1. hafnium zirconate (HfZrO<sub>4</sub>) (space group Pc, #7), Si substitutional on Hf, polar orthorhombic phase, Hf and Zr in alternate (001) planes, charge -1, spin 1/2, about C1 symmetry, nucleus: Zr with 7 O at 2.09 to 2.29 Å, 3.34 Å from the atom with the most spin: r²SCAN on HSE06 geometries (remark: the isotropic part is numerically unsure by about 3 MHz; the isotropic part lacks core polarization; in a test radical the isotropic part was over 25% off the all-electron value) isotropic component of the ⁹¹Zr hyperfine tensor -5.93 MHz
2. m-zirconium oxide, C substitutional on O, charge +1, spin 1/2, on the O site with 3 Zr at a mean 2.09 Å, about C1 symmetry, nucleus: Zr with 6 O at 2.05 to 2.30 Å and 1 C at 2.50 Å, 2.5 Å from the atom with the most spin: DD-PBE0 on HSE06 geometries (remark: this charge is never the stable one; the isotropic part is numerically unsure by about 3 MHz; the isotropic part lacks core polarization) isotropic component of the ⁹¹Zr hyperfine tensor -57.7 MHz
3. corundum (aluminium oxide), Zr substitutional on Al, charge 0, spin 1/2, about C1 symmetry, nucleus: Zr with 6 O at 1.99 to 2.19 Å, part of the defect and with the most spin: hybrid DFT (HSE06) (remark: hardly checked against measurements for such a metal; much of the isotropic part may be the PAW potential's error; the isotropic part is numerically unsure by about 3 MHz; the orbital term is left out, and may be large; the isotropic part lacks core polarization) isotropic component of the ⁹¹Zr hyperfine tensor 134 MHz